DFT results

K2Ba(O2)2 (#12) by HSE => E_f -1.39 eV atom⁻¹
BaO3 (#113) by r2SCAN+rVV10 => E_f -1.53 eV atom⁻¹
Ca4Ag4Bi4Ge4(OH)3Se14Cl (#11) by r2SCAN+rVV10 => E_f -0.92 eV atom⁻¹
RuMo8S15 (#8) by r2SCAN+rVV10 => E_f -0.81 eV atom⁻¹
NbWRe2 (#225) by r²SCAN => E_f -0.16 eV atom⁻¹
ZnBe2Se3 (#9) by r²SCAN => E_f -0.90 eV atom⁻¹
Mo2Si2Te7 (#149) by r2SCAN+D4 => E_f -0.19 eV atom⁻¹
AcSi (Cmcm) by r2SCAN+rVV10 => E_f -0.65 eV atom⁻¹
Pb3O4 (Pbam) by HSE => E_f -0.91 eV atom⁻¹; vs experimental value: Pb3O4 (red lead, P42/mbc): formation enthalpy -171.7 kcal/mol, or -1.064 eV/atom (298 K)
aluminum(III) oxide (Al2O3) (#6) by r²SCAN => E_f -3.24 eV atom⁻¹; vs experimental value: Al2O3 (α, R-3c): formation enthalpy -1669.8 kJ/mol, or -3.4613 eV/atom (298 K)
BaPbBi4NiTiSi12O36 (#143) by r²SCAN => E_f -2.58 eV atom⁻¹
strontium dioxide (SrO2) (#15) by r2SCAN0 => E_f -2.07 eV atom⁻¹; vs experimental value: SrO2 (I4/mmm): formation enthalpy -153.6 kcal/mol, or -2.22 eV/atom (298 K)
Zr6Ni7Sn6 (#115) by r²SCAN => E_f -0.68 eV atom⁻¹
BaLaTi2N4 (P4/nmm) by r²SCAN => E_f -1.60 eV atom⁻¹
Y7BiN7 (#123) by r²SCAN => E_f -1.75 eV atom⁻¹
lithium iron dioxide (LiFeO2) (#186) by HSE => E_f -1.88 eV atom⁻¹; vs experimental value: LiFeO2 (cubic, Fm-3m): formation enthalpy -769 kJ/mol (298 K)